compound & symmetry & system & observed & functional & bulk elastic modulus [GPa] \\
\hline
orthorhombic Ta$_{10}$Ge$_3$Si$_3$ & Fmm2, #42 & - & - & MACE-MPA-0 (machine-learned potential) & 251 \\
orthorhombic ZnTe$_2$O$_5$ & Pbcn, #60 & - & - & DFT (r2SCAN) & 71 \\
cubic SrSnO$_3$ & - & - & - & DFT (PBEsol) & 160 \\
tetragonal YIn$_2$AlN$_4$ & I4/mmm, #139 & - & - & PET-OMAD-S (machine-learned potential) & 176 \\
tetragonal Fe$_9$PtNi$_2$ & P4/mmm, #123 & - & - & MACE-MPA-0 (machine-learned potential) & 192 \\
rhombohedral Hf$_4$VC$_5$ & R$\bar{3}$m, #166 & - & - & PET-OMAD-S (machine-learned potential) & 244 \\
tetragonal Ca$_2$ZrTiO$_4$S$_2$ & I4mm, #107 & - & - & MACE-MPA-0 (machine-learned potential) & 87 \\
cubic Pr & Fm$\bar{3}$m, #225 & - & Pr (P63/mmc): bulk modulus 28.7 GPa (298 K) & DFT (PBEsol) & 24 \\
AuCu3Sn4 & Pmma & - & - & PET-MAD-S 1.6 (machine-learned potential) & 82 \\
monoclinic Ti$_3$Cr$_2$N$_5$ & C2/m, #12 & - & - & MACE-MPA-0 (machine-learned potential) & 236 \\
tetragonal In$_2$GaP$_3$ & I$\bar{4}$m2, #119 & - & - & PET-OMat-S (machine-learned potential) & 63 \\
tetragonal NbW$_2$ & I4/mmm, #139 & - & - & SevenNet-0 (machine-learned potential) & 258 \\
rhombohedral LuAl$_3$O$_6$ & R3, #146 & - & - & MACE-MPA-0 (machine-learned potential) & 192 \\
tetragonal PbSi$_7$ & I$\bar{4}$2m, #121 & - & - & DFT (PBE) & 75 \\
orthorhombic InGaNSb & Pmm2, #25 & - & - & DFT (PBEsol) & 76 \\
orthorhombic Ru$_2$PtPd$_2$Ni$_3$ & Pmm2, #25 & - & - & PET-OMat-S (machine-learned potential) & 206 \\
tetragonal CdTiO$_2$S & P4/mmm, #123 & - & - & SevenNet-0 (machine-learned potential) & 146 \\
cubic MgPt$_2$ & Fd$\bar{3}$m, #227 & - & - & PET-OMAD-S (machine-learned potential) & 172 \\
Pd6AlBBi & P-6 & - & - & PET-OMat-S (machine-learned potential) & 135 \\
K4ZnAs2 & R-3m & - & - & revPBE & 18 \\
La2AlLuO6 & Pm & - & - & SevenNet-0 (machine-learned potential) & 60 \\
PdGeAs & F-43m & - & - & MACE-MPA-0 (machine-learned potential) & 83 \\
hexagonal Ta$_2$ZrN$_3$ & P$\bar{6}$2m, #189 & - & - & PET-OMAD-S (machine-learned potential) & 272 \\
rhombohedral Ga$_4$Al$_3$As$_7$ & R3m, #160 & R3m-ordered, unlike-pair fraction 14% & - & GFN1-xTB (tight binding) & 60 \\